Calculated properties

Within LAK on r2SCAN geometries, an O atom (bonded to 4 In; 2.75 Å from the defect) at an O vacancy holding one H (charge -1; as H on metal; the missing O was bonded to 4 In; nearest metals In at 1.8 Å, In at 2.0 Å, In at 2.6 Å, In at 2.8 Å and In at 3.4 Å) in amorphous oxide with a metal composition of In:Ga:Zn = 4:1:1 (remark: such values missed their lab check; a learned potential made the glass; it may ionize in a larger cell; metals trap two of the electrons, and in HSE06 such forms are almost never as stable as charge +1) is found to have a ¹⁷O quadrupole coupling constant (C_Q) of -1.58 MHz.
Within DFT-r2SCAN, an O atom (bonded to 1 In and 2 Ga at 1.88 to 2.21 Å) in amorphous InGaZnO4 (defect-free, quenched sample 2) (remark: such values missed their lab check; a learned potential made the glass) is found to have a ¹⁷O quadrupole coupling constant (C_Q) of 3.22 MHz and an EFG tensor asymmetry of 0.55.
An O atom (bonded to 3 Ga; 2.70 Å from the defect) at an O vacancy holding one H (charge +1; as H on metal; the missing O was bonded to 3 Ga; nearest metals Ga at 1.7 Å, Ga at 1.9 Å, Ga at 2.1 Å, Ga at 3.3 Å and Ga at 3.4 Å) in glassy Ga2O3 was studied in DFT-r2SCAN (remark: such values missed their lab check; a learned potential made the glass), where its ¹⁷O quadrupole coupling constant (C_Q) equals 6.57 MHz and its EFG tensor asymmetry equals 0.08.
Within DFT-r2SCAN, an O atom (bonded to 3 In and 1 Zn; 2.86 Å from the defect) at an O vacancy holding two H (charge +2; as one H on metal and a hydroxyl; the missing O was bonded to 3 In and 1 Ga; nearest metals Ga at 1.7 Å, In at 2.3 Å, In at 2.6 Å, In at 2.9 Å and In at 3.3 Å) in amorphous oxide with a metal composition of In:Ga:Zn = 3:1:1 (remark: such values missed their lab check; a learned potential made the glass; the sign means little, as η is near 1) is found to have a ¹⁷O quadrupole coupling constant (C_Q) of 3.49 MHz and an EFG tensor asymmetry of 0.98.
An O atom (bonded to 2 In and 1 Ga; 2.58 Å from the defect) at interstitial H (charge +1; as a hydroxyl; nearest metals Ga at 2.5 Å, Zn at 2.5 Å, In at 3.0 Å, Ga at 3.4 Å and In at 3.4 Å) in amorphous oxide with a metal composition of In:Ga:Zn = 1:4:1 was studied in DFT-r2SCAN (remark: such values missed their lab check; a learned potential made the glass), where its ¹⁷O quadrupole coupling constant (C_Q) equals 4.30 MHz and its EFG tensor asymmetry equals 0.19.
An O atom (bonded to 4 Zn at 1.93 to 2.13 Å) in amorphous Ga-Zn mixed oxide with a molar Ga-to-Zn ratio of 1:2 (defect-free, quenched sample 1) was studied in r2SCAN with semicore states (remark: such values missed their lab check; a learned potential made the glass), where its ¹⁷O quadrupole coupling constant (C_Q) equals -2.19 MHz.
Within HSE06 on r2SCAN geometries, an O atom (neighbours Ga at 1.88 Å (which has 3 O), In at 2.10 Å (5 O), In at 2.14 Å (5 O); 2.59 Å from the defect) at an O vacancy holding one H (charge -1; as H on metal; the missing O was bonded to 3 In; nearest metals Ga at 1.6 Å, In at 2.1 Å, In at 2.1 Å, In at 2.2 Å and In at 3.9 Å) in amorphous oxide with a metal composition of In:Ga:Zn = 10:1:1 (remark: such values missed their lab check; a learned potential made the glass; it may ionize in a larger cell; metals trap two of the electrons, and in HSE06 such forms are almost never as stable as charge +1) is found to have a ¹⁷O quadrupole coupling constant (C_Q) of 4.89 MHz and an EFG tensor asymmetry of 0.80.
Within HSE06 on r2SCAN geometries, an O atom (neighbours Zn at 1.92 Å (which has 4 O), Zn at 2.00 Å (4 O), Zn at 2.01 Å (4 O), Zn at 2.05 Å (4 O); 2.42 Å from the defect) at an O vacancy (charge +2; the missing O was bonded to 1 Ga and 3 Zn; nearest metals Zn at 2.2 Å, Zn at 2.4 Å, Ga at 2.4 Å, Zn at 2.6 Å and Ga at 3.1 Å) in amorphous oxide with a metal composition of In:Ga:Zn = 1:1:4 (remark: such values missed their lab check; a learned potential made the glass) is found to have a ¹⁷O quadrupole coupling constant (C_Q) of -1.47 MHz and an EFG tensor asymmetry of 0.43.